Simulation summary

Within HSE06 at r²SCAN's lattice, a silicon self-interstitial in 3C-SiC [F-43m] (3C phase, defect charge +2, point group Td) (remark: the ground state's spin is unsure; another spin is lower in r2SCAN) is found to have a mean distance from Si to 4 C neighbours (for the defect's Si) of 1.831 Å.